Calculated properties

We ran LC-ωPBE-D3(BJ)/SMD//B3LYP-D4 on the aqueous cleavage of the Si-Sb bond of SiH2(OH)-SbH2 (a cluster model of antimony-doped silicon) by OH⁻ with N(CH3)4⁺ (3 further explicit waters, etchant at 1 mol/L, its parts already together, an alternative to the lowest path found, associative path) (remark: this method missed its lab check) and found that its Gibbs free energy barrier at 25 °C (largest rise from the reactants or any preceding minimum) is 61.3 kJ/mol. We ran DFT (PBEsol) on the band of the symmetric Al-O stretch of OH bonded to two Al (one mode per cell) at the reacting site after the step O-H* + (O)2HfCl2* → (O)3HfCl* + HCl (earlier: HfCl4 binds at O-H and loses Cl as HCl, then the grafted group loses Cl as HCl to another O-H) on hydroxylated α-Al2O3(0001), with 15.3 bridging OH per nm² (1.4 nm² cell) (remark: not checked against measurements; the product may have lower forms; less sure, as it couples to atoms that were held; rough, from few k-points) and found that its infrared intensity per cell, sum of the two in-plane polarizations is 4.6 km/mol. We ran r2SCAN+rVV10 on a B atom (in BF2; bonded to 2 F, and to 2 O of the surface) of reacted BF3 (split into BF2 (on Hf and O) and F (on Hf)) on bare monoclinic-phase HfO2 (001) substrate (coverage 0.95 per nm²) (remark: the surface is metastable, as it has a lower form; other products may be lower) and found that its shortest B-F bond distance is 1.34 Å, its distance from B to its farthest bonded F neighbor is 1.55 Å, its B–O(surf) bond length is 1.46 Å and its Δz above the uppermost heavy atom of the adsorbate-free surface is 0.7 Å. We ran HSE06 on r2SCAN geometries on one excess Ni atom in hydrogenated a-SiCN at 21 at.% H (mean over cells' lowest sites) (remark: not checked against measurements; the glass is a bond-switching model; the guest binds to a flaw of the glass in some cells; charge or spin leaves the guest in some cells; this method may prefer other sites) and found that its E(+3/+2) - E_VBM is 0.25 eV. When Ir on Zn's site in wurtzite ZnO [P63mc] (charge +2, spin 1/2, about Cs symmetry, nucleus: Ir with 5 O at 1.92 to 2.07 Å, part of the defect and with the most spin) is calculated with HSE06 hybrid DFT (remark: transition-metal guests' couplings missed their lab check; sensitive to the k-mesh; rough, as it's sensitive to the k-mesh; the orbital term is left out, and may be large; the isotropic part lacks core polarization; in a test radical the isotropic part was over 25% off the all-electron value), the anisotropic ¹⁹³Ir hyperfine constant b (A∥ = a + 2b) is -23.1 MHz. We ran DD-RSH-CAM on Au on Al's site in Al7BN8 [Cm] (an ordered alloy, on the 4b site with 4 N neighbours at a mean 1.90 Å) (remark: a further charge may be stable) and found that its maximum stable charge state, q_max is 2 e and its lowest value of q among the stable charge states is -2 e. We ran DFT (PBEsol) on Sc-P co-doped m-Hf0.5Zr0.5O2 (P21/c), 9.38 cat% Sc and 9.38 cat% P (stress-free, one quasi-random Hf13Zr13Sc3P3O64 cell) (remark: not checked against measurements) and found that its ε_∞ (mean) is 4.83. We ran PBEsol + transition-state theory with r2SCAN vibrations on MoSi2 (molybdenum disilicide) [#139] (0.2 at.% excess Mo) (remark: the same calculation in r2SCAN missed its lab check on diffusion in compounds; a lower path may exist; may not be converged with the cell's size) and found that its local Arrhenius slope −k_B ∂ln D/∂(1/T) at 300 °C for net-transport, non-tracer D of Mo along c is 2.96 eV, its lg D of Mo parallel to c at 100 °C, mass-transport diffusivity rather than tracer diffusivity, D in cm² s⁻¹ is -43.8, its lg D of Mo parallel to c at 300 °C, mass-transport diffusivity rather than tracer diffusivity, D in cm² s⁻¹ is -29.8 and its lg D of Mo parallel to c at 400 °C, mass-transport diffusivity rather than tracer diffusivity, D in cm² s⁻¹ is -25.9. We ran HSE06-D3(BJ)//r2SCAN+rVV10 on the etch reaction 1/2 Ga2O3(s) + 3 HCl(g) + N2H4(g) → GaCl3(N2H4)(g) + 1.5 H2O(g) of bulk Ga2O3 [C2/m] (remark: only r2SCAN+rVV10 has a lab check's verdict) and found that its overall reaction energy per atom removed is -1.58 eV. When polar orthorhombic ZrO2 with Sn substituting for 6.25% of the cations (clamped to the polar phase's (111) plane at +2% biaxial strain, in its own lowest orientation, one quasi-random Zr30Sn2O64 cell) is calculated with r2SCAN meta-GGA (remark: not checked against measurements), the energy relative to the polar orthorhombic Pca2_1 film is 0.0 meV per formula unit. We ran r2SCAN+rVV10 on the band of the Al-N stretch of NH2 bonded to Al and Hf (one mode per cell) at the reacting site after the step N-H* + Hf(NMe2)4 → N-Hf(NMe2)3* + HNMe2 on AlN(10-10) with 1 ML NH2 atop surface Al and 1 ML H atop surface N (one per site) (0.9 nm² cell) (remark: noisy force constants; the product may have lower forms) and found that its Cartesian harmonic force constant k coupling the two atoms along their bond is 11.9 eV/Å². We ran HSE06 hybrid DFT on P on C's site next to vanadium (V, which isn't a vacancy) on Si's site in 4H-SiC [P63mc] (4H polytype, charge +1, spin 1/2, on the quasi-cubic site of C and the quasi-cubic site of Si, about Cs symmetry, nucleus: C with 3 Si at 1.87 to 1.91 Å and 1 V at 1.89 Å, 1.89 Å from the atom with the most spin) and found that its isotropic HFCC for ¹³C is -18.4 MHz, its ¹³C anisotropic hyperfine parameter b (A∥ = a + 2b) is -2.35 MHz, its net spin within the atom's Voronoi cell is -0.049 electrons, its spin-up minus spin-down s occupation in the atom's PAW sphere is -0.004 electrons and its PAW-sphere p spin population of the atom is -0.034 electrons.